Task: estimate the ωB97M-V//ωB97X-D3(BJ) result for the gas-phase dissociative ionization e⁻ + Mo(NtBu)F2 → MoF2⁺ + NtBu + 2 e⁻ (remark: not checked against measurements).
Answer: thermochemical threshold energy at 0 K 13.45 eV

Q: What does r2SCAN-D4//ωB97X-D3(BJ) give for the gas-phase dissociative electron attachment e⁻ + Si2H5(NiPr2) → NiPr2⁻ + Si2H5 (parent molecule: (diisopropylamino)disilane) (remark: not checked against measurements)?
A: The thermochemical threshold energy at 0 K is 2.60 eV.

Q: What does r2SCAN-D4//ωB97X-D3(BJ) give for the reaction AsOI(g) + e⁻ → AsO⁺(g) + I(g) + 2e⁻ (remark: not checked against measurements)?
A: The thermochemical threshold energy at 0 K is 10.84 eV.

Q: What does r2SCAN-D4//ωB97X-D3(BJ) give for the gas-phase dissociative electron attachment e⁻ + AlMe2Cl → AlMe2 + Cl⁻ (remark: not checked against measurements)?
A: The thermochemical threshold energy at 0 K is 1.63 eV.

Task: estimate the PBE0-D3(BJ)//ωB97X-D3(BJ) result for the gas-phase dissociative ionization e⁻ + SiMe2(nBu) → SiMe(nBu)⁺ + CH3 + 2 e⁻ (remark: not checked against measurements).
Answer: thermochemical threshold energy at 0 K 9.70 eV

Task: estimate the ωB97M-V//ωB97X-D3(BJ) result for neutral loss of OH on electron ionization of gaseous HfCl2(OH)2 (products: HfCl2(OH)⁺ + OH + 2 e⁻) (remark: not checked against measurements).
Answer: thermochemical threshold energy at 0 K 13.08 eV

Q: What does PBE0-D3(BJ)//ωB97X-D3(BJ) give for the gas-phase dissociative electron attachment e⁻ + c-C5F8 → C5F7⁻ (SMILES F[C]1C(F)=C(F)C(F)(F)C1(F)F) + F (parent molecule: octafluorocyclopentene) (remark: not checked against measurements)?
A: The thermochemical threshold energy at 0 K is 2.17 eV.

Q: What does ωB97M-V//ωB97X-D3(BJ) give for the gas-phase dissociative ionization e⁻ + GeHMe2Cl → GeHMeCl⁺ + CH3 + 2 e⁻ (remark: not checked against measurements)?
A: The thermochemical threshold energy at 0 K is 10.77 eV.